{"formula": "second transition state in the aqueous cleavage of the In-O bond of In(OH)2(H2O)-OZn(OH)(H2O)2 (a cluster model of an oxide of In, Ga, Zn or Sn, such as IGZO or ITO) by H3PO4", "case": "3 further explicit waters, etchant at 1 mol/L, a path on which the metal first binds the new group; at this point: In-O breaks and H transfer", "xc": "B3LYP-D4/C-PCM", "In–O distance to the leaving group [angstrom]": 2.374, "imaginary frequency magnitude [cm^-1]": 755}